First-principles data

Q: What does r²SCAN give for HgPbO3 (R32)?
A: The mass density is 10.33 g cm⁻³, the average nearest-neighbor distance ⟨d_NN⟩ is 2.212 angstrom, the unit cell dimension a is 5.842 angstrom, the cell length c is 14.87 angstrom and the ⟨d_NN⟩ (Pb site, 6-fold coordination) is 2.214 angstrom.

Task: estimate the SevenNet-0 (machine-learned potential) result for a two-dimensional structure of NbSSe (biaxial strain ε_∥ = +3%).
Answer: total energy per atom referenced to zero strain 20.30 meV per atom and average in-plane stress (tensile positive) 3.128 N/m

Q: What does HSE06+D3(BJ) give for a sheet of PbSnI6 (+2.4% biaxial strain in its plane)?
A: The ionisation energy is 6.84 eV.

Task: estimate the r²SCAN result for Zn3S2Se (Cm) (uniaxial strain ∥ [100]: -0.8%).
Answer: unit cell dimension a 14.26 angstrom, b lattice parameter 3.877 angstrom, cell length c 9.261 angstrom, mass density 4.573 g cm⁻³, average nearest-neighbor distance ⟨d_NN⟩ 2.347 angstrom and shortest Se nearest-neighbour distance 2.414 angstrom

Q: What does GGA-PBEsol give for KFeTe2 (C2/c) (+3% isotropic strain within the (010) plane)?
A: The computed min. direct gap is 0.441 eV.

Task: estimate the PBE+D3(BJ) result for NbSeTe (P3m1) (+2.25% equibiaxial strain in (0001), other strain components zero).
Answer: computed energy gap 0.00 eV

Task: estimate the GGA-PBEsol result for Ba2ZrSnO6 (Fm-3m) (remark: without LO-TO splitting).
Answer: maximum zone-center phonon frequency (no LO-TO splitting) 767 cm⁻¹

Q: What does LDA give for ScGaN2 (Cm) (-2.25% isotropic strain within the (001) plane)?
A: The cell volume per atom is 11.7 Å³ per atom.